Computed values

We ran HISS on low-density a-InGaZnO<sub>4</sub> containing one V_O, ρ = 5.24 g cm⁻³ (168-atom sample no. 7, Fermi level at the conduction band minimum, against ½O2) (remark: a learned potential made the glass; not checked against measurements) and found that its formation energy at the most stable site in charge state +2 is 3.21 eV and its formation energy at the most stable site in charge state 0 is 2.53 eV. When the reaction 1/2 O2(g) → O(surface) on Cu(111) + 13.7 O/nm² (adsorbed on the bare surface) (0.66 nm² cell) is calculated with r²SCAN+rVV10 (remark: this method missed its lab check; a rebuilt layer, which a real surface needn't reach), the average ΔE of reaction over the coverage range from zero to the present coverage is -1.61 eV and the average reaction energy from 9.1 per nm² to this coverage is -1.43 eV. When the reaction Ga(CH3COO)* + CH3COOH(g) → Ga(CH3COO)2* + H* (on O) at a top Ga atom (originally bonded to 3 O) on clean β-Ga<sub>2</sub>O<sub>3</sub>(010) (1.37 nm² cell) is calculated with HSE06-D3(BJ)//r²SCAN+rVV10 (remark: not checked against measurements; a state may be metastable; the surface is metastable, as it has a lower form), the energy of reaction for ligand uptake is -3.07 eV. We ran transition-state theory on RPBE//r²SCAN+rVV10 on the etch step (*Si)Ge(OH)3 + HF(g) → *SiH + GeF(OH)3(g) (HF breaking the last Ge-Si back bond) on Si(111), with one H on each top Si atom (1.15 nm² cell) (remark: r2SCAN+rVV10 missed its lab check on barriers) and found that its log10 of the forward rate per vacant site (s⁻¹) from the gas at a reactant partial pressure of 1 Torr and 25 °C is -26.4, its log10 of the forward rate per vacant site (s⁻¹) from the gas at a reactant partial pressure of 1 Torr and 250 °C is -14.3, its log10 of the forward rate per vacant site (s⁻¹) from the gas at a reactant partial pressure of 1 Torr and 600 °C is -7.8, its log₁₀ of the surface reaction rate constant k (s⁻¹) from the adsorbed state at 25 °C is -21.4, its log₁₀ of the surface reaction rate constant k (s⁻¹) from the adsorbed state at 250 °C is -7.1 and its log₁₀ of the surface reaction rate constant k (s⁻¹) from the adsorbed state at 600 °C is 0.6. When a free-standing 0.98 nm diameter [111] nanowire of Ag (space group Fm-3m) (31 atoms per repeat) is calculated with PBEsol on rescaled r²SCAN geometries (remark: not checked against measurements), the per-atom excess energy E<sub>exc</sub> vs. bulk (0 K) is 0.541 eV/atom and the surface excess energy based on nominal area at 0 K is 1.26 J/m². We ran rev-vdW-DF2//r²SCAN+rVV10 on the reaction O-SiH2I* + NH3 → O-SiH2(NH2)* + HI (co-reactant's ligand exchange; following O-H* + SiH2I2 → O-SiH2I* + HI; the grafted Si is bonded to one O of the surface) on α-cristobalite SiO<sub>2</sub>(101) with single silanols (one OH per surface Si) at 4.9 per nm² (1.63 nm² cell) (remark: r2SCAN+rVV10 missed its lab check on barriers; a lower path may exist; the saddle covers only part of the step) and found that its activation barrier relative to the adsorbed state is 0.61 eV, its E<sub>TS</sub> relative to separated reactants is -0.08 eV, its reverse barrier from an intermediate is 0.53 eV and its ΔE‡_overall, largest rise from any state to a subsequent one, desorption step included is 0.69 eV. When an unsupported 5-cation-layer HfO<sub>2</sub> (111) slab cleaved from the monoclinic P21/c phase (2×1 cell, bare) is calculated with r²SCAN+rVV10 (remark: this method missed its lab check), the cation interlayer relaxation Δd_1,2 vs. bulk (counted from the surface inward, top and bottom averaged) is -0.3 % and the cation interlayer relaxation Δd_2,3 vs. bulk (counted from the surface inward, top and bottom averaged) is 0.2 %. When LuNi2B2C (space group I4/mmm) (r2SCAN structure) is calculated with r2SCAN, the a-axis ρ₀λ figure of merit in the constant-mean-free-path approximation is 9.65 ×10⁻¹⁶ Ω m², the resistivity–mean free path product for transport along c, constant-λ approximation is 9.77 ×10⁻¹⁶ Ω m² and the ratio λ/⟨σ⟩ of mean free path to direction-averaged conductivity (constant λ) is 9.69 ×10⁻¹⁶ Ω m². When an O atom (bonded to 1 C at 1.39 Å, 1 Al at 1.99 Å and 1 Ga at 2.18 Å; bonded to the added C; 0.2 Å into the amorphous InGaZnO4 from the interface) at C on O's site with added H (charge +3; 0.3 Å into the amorphous InGaZnO4 from the interface) in a stack of non-crystalline Al<sub>2</sub>O<sub>3</sub> layer over a non-crystalline InGaZnO<sub>4</sub> underlayer is calculated with PBEsol ΔSCF on HSE06 geometries (remark: atoms' shifts narrowly missed their lab check; one small model of the interface; includes a wider rearrangement of the stack; atoms move off their sites; a lower structure may be missing), the ΔBE (O 1s, same atom, with defect minus without) is 1.33 eV, the ΔE<sub>B</sub>^initial(O 1s) vs. the same atom without the defect is 1.46 eV and the core-hole screening contribution to the O 1s shift with respect to the same atom in the absence of the defect is -0.13 eV. We ran r²SCAN+rVV10 on the reaction Si-N + H2 → Si-H + H-N of one molecule with one Si-N bond in Si<sub>3</sub>N<sub>4</sub> glass (mean over 3 typical bonds) (remark: barely checked against measurements; a learned potential made the glass; probably about 0.2 eV too low, to judge by coupled cluster on molecules; many such bonds gave no path; at some sites the attacked bond doesn't fully break) and found that its TS energy (relative to the isolated molecule and bare glass) is 2.34 eV and its activation barrier ΔE‡ referenced to the molecule's most stable precursor state at the bond is 1.37 eV. We ran r2SCAN on Ni<sub>i</sub> in nickel monosilicide (space group Pnma, no. 62) (remark: this method missed its lab check on diffusion in compounds) and found that its migration barrier along the a axis is 2.05 eV, its sum of defect formation energy and migration barrier along a, stoichiometric crystal at 300 °C is 3.39 eV, its b-axis migration barrier is 2.05 eV, its Q<sub>b</sub> (formation plus migration), stoichiometric composition at 300 °C is 3.39 eV, its activation energy for migration along [001] is 2.05 eV and its defect formation energy plus migration barrier along the c axis, stoichiometric crystal at 300 °C is 3.39 eV. We ran RPBE ΔSCF on r²SCAN+rVV10 geometries on an O atom (in CHO2; bonded to C, and to 2 Mo of the surface) of reacted HCOOH (split into CHO2 (on Mo) and H (on O)) on Mo(110), with half a layer of O in threefold hollows (2×1) (coverage 0.89 per nm²) (remark: not checked against measurements; other products may be lower) and found that its O 1s binding energy shift relative to O bonded to C in gas-phase HCOOH (work function of the adsorbate-free surface added) is -1.85 eV. When a free-standing 0.95 nm thick (100) film of Rh (space group Fm-3m) (5 atomic layers) is calculated with r2SCAN, the electronic density of states at the Fermi energy, N(E<sub>F</sub>) is 1.30 states/(eV atom). We ran r²SCAN+rVV10 on a zero-bias MIM junction of FE Hf<sub>0.5</sub>Zr<sub>0.5</sub>O<sub>2</sub>(001) (Pca2_1) with W(110) on both sides (8 cation planes thick, ordered alloy, bcc W strained to fit the film, abrupt single-domain model, polarization counted from cubic fluorite, with 1/6 O removed for each outermost cation at its top interface, polarized away from the top interface, planes counted from the interface that the polarization points away from) (remark: not checked against measurements) and found that its plane-resolved DOS at E = E<sub>F</sub> in cation plane no. 7 is 0.0083 per eV per cation and its plane-resolved DOS at E = E<sub>F</sub> in cation plane no. 8 is 0.21 per eV per cation. When the reaction NH3* → NH2* + H* on Ru(0001) precovered with 1.3 dmpd per nm² (1.59 nm² cell, dmpd: 2,4-dimethylpentadienyl) is calculated with RPBE//rev-vdW-DF2 (remark: not checked against measurements), the energy of reaction with all species adsorbed separately is -0.18 eV. When LaRh3Si2 (space group P6/mmm) (r2SCAN structure) is calculated with HSE06, the v<sub>F</sub> (Fermi-surface average) is 9.82 ×10⁵ m/s. We ran PBE0-D3(BJ)//ωB97X-D3(BJ) on the gas-phase dissociative ionization e⁻ + AlF3(py) → AlF3⁺ + pyridine + 2 e⁻ (py: pyridine) (remark: not checked against measurements) and found that its thermochemical threshold at 0 K is 15.83 eV. When an unsupported 3-cation-layer ZrO<sub>2</sub> (011) slab cleaved from the monoclinic P21/c phase (bare) is calculated with r²SCAN+rVV10 (remark: not checked against measurements), the surface energy (mean of both faces) is 1.89 J/m², the energy with respect to the bulk monoclinic (P21/c) phase is 1490.1 meV per cation and the vacuum-level difference ΔE<sub>vac</sub> between the two sides (absolute value) is 0.65 eV. We ran r²SCAN ΔSCF on La on Zr's site in HfZrO4 (space group Pc) (polar orthorhombic phase, Hf and Zr in alternate (001) planes, charge -1, atom: Hf with 7 O at 2.01 to 2.32 Å, 3.7 Å from the defect) (remark: such values missed their lab check, which had only other elements; the frozen core may make Hf's shifts 10 to 20% too large) and found that its Hf 4f core-level shift relative to the perfect crystal is -0.29 eV, its initial-state contribution to the Hf 4f core-level shift relative to the perfect crystal is -0.29 eV and its screening contribution to the Hf 4f binding-energy shift with respect to the pristine crystal is 0.00 eV.